Simulation summary

Compound & Symmetry & Case & Theory & Remark & Result \\
\hline
CoZr$_2$S$_4$ & #8 & P atom occupying a S lattice site (site 4 of 4), 5% P & PBEsol & - & density of states N(E) averaged over approximately E$_F$ ± 0.4 eV 0.503 states/eV per atom; spin polarisation in the vicinity of the Fermi level -17.00 %; total spin moment m$_s$ of the cell 2.247 μ_B; largest local magnetic moment (spin contribution) 0.564 μ_B \\
SnZr$_5$Ge$_2$ & #69 & Al atom occupying a Sn lattice site, 1 in 4 & PBEsol & - & density of states N(E) averaged over approximately E$_F$ ± 0.4 eV 0.968 states/eV per atom \\
Al$_6$PdCa & #123 & In atom occupying a Pd lattice site, 1 in 4 & optB88-vdW & - & density of states N(E) averaged over approximately E$_F$ ± 0.4 eV 0.268 states/eV per atom \\
Chevrel phase Mo$_6$CaSe$_8$ & - & Te atom occupying a Se lattice site (next to 1 Ca and 3 Mo), 1 in 16 & GFN1-xTB (tight binding) & - & density of states N(E) averaged over approximately E$_F$ ± 0.4 eV 0.720 states/eV per atom \\
Cu$_2$SrO$_3$ & #65 & Ti atom occupying a Sr lattice site, 1 in 6 & PBEsol & - & density of states N(E) averaged over approximately E$_F$ ± 0.4 eV 0.362 states/eV per atom; spin polarisation in the vicinity of the Fermi level -0.05 %; total spin moment m$_s$ of the cell 0.166 μ_B; largest local magnetic moment (spin contribution) 0.137 μ_B \\
Al$_4$AuCaGe$_2$ & #166 & - & r2SCAN & - & density of states N(E) averaged over approximately E$_F$ ± 0.4 eV 0.180 states/eV per atom \\
Al$_2$Nb$_7$HfC$_6$ & #156 & B atom occupying a C lattice site (site 6 of 6), 16.7% B & LDA & - & density of states N(E) averaged over approximately E$_F$ ± 0.4 eV 0.262 states/eV per atom \\
PtSr$_2$NSb & #123 & - & mBEEF & - & density of states N(E) averaged over approximately E$_F$ ± 0.4 eV 0.272 states/eV per atom \\
ZnCu$_2$Au & #139 & Ga atom occupying an Au lattice site, 1 in 8 & HSE06 & - & density of states N(E) averaged over approximately E$_F$ ± 0.4 eV 0.243 states/eV per atom \\
Cu6Zn5Ge & P2/m & neutral N interstitial, 24-atom cell & r²SCAN+SOC & - & density of states N(E) averaged over approximately E$_F$ ± 0.4 eV 0.236 states/eV per atom \\
CuAu$_5$Mg$_4$ & #123 & - & r2SCAN & - & density of states N(E) averaged over approximately E$_F$ ± 0.4 eV 0.261 states/eV per atom \\
WTa$_2$Zr$_2$C$_5$ & #12 & neutral missing C atom (next to 2 Ta and 4 Zr), 30-atom cell & PBEsol & - & density of states N(E) averaged over approximately E$_F$ ± 0.4 eV 0.325 states/eV per atom \\
Al$_3$PdZr$_2$ & #166 & Hf atom occupying a Zr lattice site, 1 in 8 & PBEsol & - & density of states N(E) averaged over approximately E$_F$ ± 0.4 eV 0.861 states/eV per atom \\
AlCe$_3$C & #221 & - & r2SCAN & - & density of states N(E) averaged over approximately E$_F$ ± 0.4 eV 1.354 states/eV per atom; spin polarisation in the vicinity of the Fermi level 54.21 %; largest local magnetic moment (spin contribution) 0.692 μ_B \\
RuLaGe$_3$ & #107 & neutral missing Ge atom (5-fold site), 25-atom cell & HSE06 & - & density of states N(E) averaged over approximately E$_F$ ± 0.4 eV 0.369 states/eV per atom \\
AlFe$_2$W & #123 & In atom occupying an Al lattice site, 1 in 8 & r2SCAN & doubtful: the cells may be in different spin or electronic states, so their differences needn't come from the stated change & density of states N(E) averaged over approximately E$_F$ ± 0.4 eV 0.703 states/eV per atom \\
Zr$_7$C$_3$N$_4$ & #8 & - & N12 & - & density of states N(E) averaged over approximately E$_F$ ± 0.4 eV 0.237 states/eV per atom \\
BaAuZn2Ga & I4mm & - & LDA & - & density of states N(E) averaged over approximately E$_F$ ± 0.4 eV 0.479 states/eV per atom \\
Sb$_2$AsS$_2$ & #12 & - & LDA & - & density of states N(E) averaged over approximately E$_F$ ± 0.4 eV 0.049 states/eV per atom \\
ZrTi2Al5 & I4/mmm & - & HISS & - & density of states N(E) averaged over approximately E$_F$ ± 0.4 eV 0.340 states/eV per atom \\
InTa$_4$C$_2$As & #187 & neutral missing In atom, 32-atom cell & r²SCAN-L & - & density of states N(E) averaged over approximately E$_F$ ± 0.4 eV 0.372 states/eV per atom \\
Pd$_3$Ca$_2$Sb & #194 & - & r2SCAN & - & density of states N(E) averaged over approximately E$_F$ ± 0.4 eV 0.482 states/eV per atom \\
VWO$_4$ & #113 & - & SCAN & - & density of states N(E) averaged over approximately E$_F$ ± 0.4 eV 0.387 states/eV per atom \\
Mo$_3$W$_2$Nb$_4$ & #164 & Hf atom occupying a Nb lattice site (14-fold site), 1 in 16 & r²SCAN+D3(BJ)-ATM & doubtful: the average over energy may be far from the value at the Fermi level itself, and can even change the other way & density of states N(E) averaged over approximately E$_F$ ± 0.4 eV 0.598 states/eV per atom \\
SnNiRhHf & #216 & - & rMS-RPBEl & - & density of states N(E) averaged over approximately E$_F$ ± 0.4 eV 0.659 states/eV per atom \\
Ti2Ir2CoCuAl2 & P-4m2 & neutral antisite Cu on the Al sublattice, 32-atom cell & r2SCAN & - & density of states N(E) averaged over approximately E$_F$ ± 0.4 eV 0.473 states/eV per atom; spin polarisation in the vicinity of the Fermi level 30.35 %; total spin moment m$_s$ of the cell 4.385 μ_B; largest local magnetic moment (spin contribution) 1.436 μ_B \\
VTi$_5$C$_3$ & #65 & neutral missing Ti atom (site 3 of 4), 36-atom cell & vdW-DF2 & - & density of states N(E) averaged over approximately E$_F$ ± 0.4 eV 0.779 states/eV per atom \\
CaBe2Ge2-type Ir$_2$YSi$_2$ & - & Zn atom occupying a Si lattice site (5-fold site), 12.5% Zn & PBEsol & - & density of states N(E) averaged over approximately E$_F$ ± 0.4 eV 0.472 states/eV per atom \\
IrMoTiZr & #216 & neutral Mo-on-Ir antisite defect, 32-atom cell & PBEsol & - & density of states N(E) averaged over approximately E$_F$ ± 0.4 eV 0.767 states/eV per atom \\
cubic perovskite FeSrO$_3$ & - & Zr atom occupying a Sr lattice site, 25% Zr & PBEsol & - & density of states N(E) averaged over approximately E$_F$ ± 0.4 eV 0.428 states/eV per atom; spin polarisation in the vicinity of the Fermi level -48.27 %; total spin moment m$_s$ of the cell 12.48 μ_B; largest local magnetic moment (spin contribution) 2.530 μ_B \\
orthorhombic Al$_6$Mn & - & Si atom occupying an Al lattice site (site 2 of 3), 2.78% Si & r2SCAN & - & density of states N(E) averaged over approximately E$_F$ ± 0.4 eV 0.302 states/eV per atom \\
D019 WIr3 & P63/mmc & Y substituting for W, 16.7% Y & rVV10 & - & density of states N(E) averaged over approximately E$_F$ ± 0.4 eV 0.522 states/eV per atom \\